* hexagonal La2O3, silicon atom occupying a lanthanum lattice site, net spin 0 μB at charge +1 and 1 μB at charge 0: DD-r2SCAN + one-dimensional multiphonon theory with HSE06 coupling (remark: one charge is never the lowest (negative U); depends on the cell's size; from an extrapolated curve; near or past the s-wave limit, so it only shows fast capture; such values missed their lab check badly, and real capture can be far faster) electron capture cross section by direct multiphonon emission at room temperature for the defect in charge state +1 1.1e-13 cm²
* antiferrodistortive SrTiO3, ruthenium atom occupying a titanium lattice site, net spin 3 μB at charge +1 and 2 μB at charge 0: r2SCAN + one-dimensional multiphonon theory with HSE06 coupling (remark: depends on the cell's size; may include a distortion of the host itself; from an extrapolated curve; other routes probably dominate; such values missed their lab check badly, and real capture can be far faster) electron capture cross section by direct multiphonon emission at room temperature for the defect in charge state +1 5.6e-15 cm²
* baddeleyite-type HfO2, complex of a hafnium-site vacancy and an oxygen-site vacancy, on the O site with 3 Hf neighbours at a mean 2.08 Å, net spin 1 μB at charge -1 and 0 μB at charge -2: HISS + one-dimensional multiphonon theory with HSE06 coupling (remark: one charge is never the lowest (negative U); the host also self-traps holes; from an extrapolated curve; near or past the s-wave limit, so it only shows fast capture; such values missed their lab check badly, and real capture can be far faster) direct non-radiative multiphonon capture cross-section for holes at room temperature, defect initially in charge state -2 1e-13 cm²
* wurtzite AlN (P63mc), O on N's site next to interstitial H, net spin 1 μB at charge +1 and 0 μB at charge 0: DD-r2SCAN + one-dimensional multiphonon theory with HSE06 coupling (remark: one charge is never the lowest (negative U); other routes probably dominate; such values missed their lab check badly, and real capture can be far faster) electron capture cross section by direct multiphonon emission at room temperature for the defect in charge state +1 2.2e-23 cm²
* cubic Y2O3 (Ia-3), Bi on Y's site, on the Y site with 6 O neighbours at a mean 2.28 Å, net spin 1 μB at charge -1 and 0 μB at charge -2, in a metastable form at charge -2: DD-r2SCAN + one-dimensional multiphonon theory with HSE06 coupling (remark: one charge is never the lowest (negative U); such values missed their lab check badly, and real capture can be far faster) electron capture cross section by direct multiphonon emission at room temperature for the defect in charge state -1 5.9e-17 cm²
* β-Si3N4, complex of a boron atom occupying a silicon lattice site and silicon on the nitrogen site, on the N site with 3 Si neighbours at a mean 1.73 Å, net spin 1 μB at charge -1 and 0 μB at charge -2, in a metastable form at charge -2: HISS + one-dimensional multiphonon theory with HSE06 coupling (remark: one charge is never the lowest (negative U); the same atoms are lower as another defect; such values missed their lab check badly, and real capture can be far faster) electron capture cross section by direct multiphonon emission at room temperature for the defect in charge state -1 5.7e-20 cm²
* anatase (TiO2), nickel atom occupying a titanium lattice site, net spin 2 μB at charge +2 and 1 μB at charge +1: HISS + one-dimensional multiphonon theory with HSE06 coupling (remark: the same atoms are lower as another defect; from an extrapolated curve; other routes probably dominate; such values missed their lab check badly, and real capture can be far faster) electron capture cross section by direct multiphonon emission at room temperature for the defect in charge state +2 2e-24 cm²
* cubic diamond (C), complex of a substitutional oxygen atom and a vacancy, net spin 0 μB at charge +2 and 1 μB at charge +1: DD-r2SCAN + one-dimensional multiphonon theory with HSE06 coupling (remark: may be a broken-symmetry spin state; such values missed their lab check badly, and real capture can be far faster) direct non-radiative multiphonon capture cross-section for holes at room temperature, defect initially in charge state +1 4.2e-19 cm²
* GaN, complex of a tin atom occupying a gallium lattice site and the hydrogen interstitial, net spin 1 μB at charge +1 and 0 μB at charge 0, in a metastable form at charge +1: HISS + one-dimensional multiphonon theory with HSE06 coupling (remark: one charge is never the lowest (negative U); other routes probably dominate; such values missed their lab check badly, and real capture can be far faster) electron capture cross section by direct multiphonon emission at room temperature for the defect in charge state +1 2.8e-16 cm²
* zircon-type ZrSiO4, fluorine atom occupying an oxygen lattice site, net spin 1 μB at charge 0 and 0 μB at charge -1, in a metastable form at charge 0: r2SCAN + one-dimensional multiphonon theory with HSE06 coupling (remark: one charge is never the lowest (negative U); other routes probably dominate; such values missed their lab check badly, and real capture can be far faster) direct non-radiative multiphonon capture cross-section for holes at room temperature, defect initially in charge state -1 2.2e-23 cm²
* 3C-SiC, cobalt atom occupying a silicon lattice site, net spin 3 μB at charge 0 and 4 μB at charge -1, in a metastable form at charge 0: DD-r2SCAN + one-dimensional multiphonon theory with HSE06 coupling (remark: the spin is unsure; other routes probably dominate; such values missed their lab check badly, and real capture can be far faster) electron capture cross section by direct multiphonon emission at room temperature for the defect in charge state 0 5e-23 cm²
* HfSiO4 (I4_1/amd), copper atom occupying a hafnium lattice site, net spin 2 μB at charge -1 and 1 μB at charge -2: HISS + one-dimensional multiphonon theory with HSE06 coupling (remark: from an extrapolated curve; other routes probably dominate; such values missed their lab check badly, and real capture can be far faster) direct non-radiative multiphonon capture cross-section for holes at room temperature, defect initially in charge state -2 2.7e-19 cm²
* alpha-Al2O3, carbon atom occupying an aluminum lattice site, net spin 0 μB at charge -1 and 1 μB at charge -2, in a metastable form at charge -1: r2SCAN + one-dimensional multiphonon theory with HSE06 coupling (remark: it has rearranged away from the named sites; one charge is never the lowest (negative U); one vibration describes it poorly; other routes probably dominate; such values missed their lab check badly, and real capture can be far faster) direct non-radiative multiphonon capture cross-section for holes at room temperature, defect initially in charge state -2 5.1e-23 cm²
* wurtzite ZnO (P63mc), C on O's site, net spin 2 μB at charge 0 and 1 μB at charge -1: HISS + one-dimensional multiphonon theory with HSE06 coupling (remark: the carrier changes its orbital on the way; such values missed their lab check badly, and real capture can be far faster) electron capture cross section by direct multiphonon emission at room temperature for the defect in charge state 0 3.4e-17 cm²
* MgO, silver atom occupying a magnesium lattice site, net spin 1 μB at charge 0 and 0 μB at charge -1: r2SCAN + one-dimensional multiphonon theory with HSE06 coupling (remark: from an extrapolated curve; other routes probably dominate; depends on where the coupling is taken; such values missed their lab check badly, and real capture can be far faster) direct non-radiative multiphonon capture cross-section for holes at room temperature, defect initially in charge state -1 3.2e-20 cm²
* zinc-blende GaAs (F-43m), interstitial C, net spin 1 μB at charge +1 and 2 μB at charge 0, in a metastable form at charge +1: DD-r2SCAN + one-dimensional multiphonon theory with HSE06 coupling (remark: the spin is unsure; from an extrapolated curve; such values missed their lab check badly, and real capture can be far faster) direct non-radiative multiphonon capture cross-section for holes at room temperature, defect initially in charge state 0 8.4e-15 cm²